Calculated properties

InGa2N3 (P6_3mc), neutral vacancy on the gallium sublattice (site 1 of 2), calculated in a cell of 36 atoms / PBE (remark: doubtful: the moment doesn't fit the electron count, so bands are partly filled on this k-mesh) / calculated ε(lowest unoccupied) − ε(highest occupied): 0.000 eV